{"compound": "MgZn3SSe3", "space_group": "P3m1", "system": "(11-20) surface, 9.9 Å film", "method": "HSE06", "γ_surf [J/m2]": 0.33}
{"compound": "trigonal BeHg₂Te₃", "space_group": "P3m1, no. 156", "system": "neutral Hg-site vacancy (VHg) (site 1 of 4), cell size N_atoms = 36", "method": "r2SCAN+rVV10", "maximum site-projected spin moment [Bohr magnetons]": 0.000}
{"compound": "hexagonal Ba₃As₂P", "space_group": "P6̄2m, no. 189", "system": "neutral P antisite on the As site (PAs), 36-atom cell, μi = μi(pure element)", "method": "r2SCAN", "formation energy E_f [eV]": 0.19}
{"compound": "CuP4", "system": "(010) film, about 7 Å thick", "method": "PBEsol", "work function Φ [eV]": 5.09}
{"compound": "V4AuAlC2", "space_group": "P-6m2", "system": "(11-20) surface, 5.8 Å film", "method": "PBEsol", "γ_surf [J/m2]": 3.00}
{"compound": "monoclinic Bi₃GaS₃TeSe₂", "space_group": "Pm, no. 6", "method": "HSE06", "computed energy gap [eV]": 1.20}
{"compound": "GeTe", "space_group": "P3m1", "system": "sheet, 2 layers", "method": "optB86b-vdW", "remark": "doubtful", "electron affinity (EA) [eV]": 4.24, "observed": "GeTe (R3m): electron affinity 4.2 eV (2e+20 carriers per cm³, from Al-Al2O3-GeTe junction, tunnelling)"}
{"compound": "monoclinic Pd₃Se₄", "space_group": "C2/m, no. 12", "method": "PBEsol+DMFT", "largest persistent d-electron local moment in the paramagnet [Bohr magnetons]": 0.039, "instantaneous d-shell moment (maximum over sites) [Bohr magnetons]": 0.935, "m*/m_band": 1.058}
{"compound": "Ti2Rh3", "system": "(001) film, about 8 Å thick, with Ni for the outermost Rh", "method": "PBEsol", "computed energy gap [eV]": 0.00}
{"compound": "monoclinic ordered Sn₀.₅Ge₀.₅SSe", "space_group": "P2₁/m, no. 11", "system": "sheet, 3 monolayers", "method": "HISS", "computed lowest direct band-gap energy E_dir [eV]": 1.342, "reciprocal of the direction-averaged inverse hole effective mass [m_0]": 0.427}
{"compound": "monoclinic ordered InSbSe₀.₂₅S₀.₇₅", "space_group": "Cm, no. 8", "method": "rev-vdW-DF2", "computed energy gap [eV]": 0.74}
{"compound": "tetragonal V₂Cr₃", "space_group": "I4/mmm, no. 139", "system": "neutral Cr-site vacancy (v_Cr) (14-fold site), supercell of 25 atoms, under vanadium-rich conditions", "method": "optB88-vdW", "remark": "doubtful: it includes the strain energy of another functional's geometry", "formation energy E_f [eV]": 2.90}
{"compound": "Ta3Cu2", "space_group": "I4/mmm", "system": "W substituting for Ta (14-fold site), 6.67% W", "method": "r2SCAN", "electronic density of states near the Fermi level (within about 0.4 eV) [states/eV per atom]": 0.506}
{"compound": "monoclinic Ba₂SiSSe₃", "space_group": "P2₁/m, no. 11", "system": "substitutional P impurity at the Se site (PSe) (site 1 of 2), x_P = 16.7%", "method": "PBEsol", "total magnetic moment per cell [Bohr magnetons]": 1, "maximum site-projected spin moment [Bohr magnetons]": 0.328}
{"compound": "Ag2HfCl6", "system": "Zn substituting for Ag in a sheet, 1 in 8", "method": "r2SCAN", "total magnetic moment per cell [Bohr magnetons]": 1, "maximum site-projected spin moment [Bohr magnetons]": 0.154}
{"compound": "cubic VRu₂Zn(110)", "space_group": "Fm3̄m, no. 225", "system": "8.4 Å slab", "method": "r2SCAN", "mean nearest-neighbor separation [Å]": 2.467, "slab thickness between the outermost nuclei [Å]": 6.988, "shortest interatomic distance [Å]": 2.402}
{"compound": "orthorhombic Zr₄RuN₂", "space_group": "Cmcm, no. 63", "system": "substitutional Hf impurity at the Zr site (HfZr) (next to 2 N and 2 Ru), 1 of 16 replaced", "method": "r2SCAN+SOC", "electronic density of states near the Fermi level (within about 0.4 eV) [states/eV per atom]": 0.448}
{"compound": "cubic Sr₃SbBr₃", "space_group": "Pm3̄m, no. 221", "system": "neutral Sr-site vacancy (VSr), cell size N_atoms = 28", "method": "r2SCAN", "average nearest-neighbor outward relaxation at the defect site [Å]": 0.111, "maximum displacement of a host atom from its unrelaxed position [Å]": 0.150}
{"compound": "tetragonal Mg₂Zr₅ScRu₄", "space_group": "I4/mmm, no. 139", "method": "PBEsol", "volume per atom [Å^3/atom]": 18.1}
{"compound": "rhombohedral Ti₂GeN", "space_group": "R3̄m, no. 166", "system": "substitutional Si impurity at the Ge site (SiGe), 1 of 7 replaced", "method": "PBEsol", "electronic density of states near the Fermi level (within about 0.4 eV) [states/eV per atom]": 0.654}
{"compound": "cubic CaMnF₆", "space_group": "Fm3̄m, no. 225", "method": "PBEsol+SOC", "maximum site-projected spin moment [Bohr magnetons]": 2.670, "largest orbital moment magnitude on any atom [Bohr magnetons]": 0.025}
{"compound": "orthorhombic TiMo₃", "space_group": "Cmmm, no. 65", "method": "HSEsol", "computed energy gap [eV]": 0.00}
{"compound": "Ca2LaIn9", "space_group": "P4/mmm", "system": "Cd substituting for In (site 4 of 4), 1 in 18", "method": "PBEsol", "electronic density of states near the Fermi level (within about 0.4 eV) [states/eV per atom]": 0.487}
{"compound": "monoclinic NaAuSe₂(010)", "space_group": "P2₁/c, no. 14", "system": "12.5 Å slab", "method": "r2SCAN", "γ_surf [J/m2]": 0.74}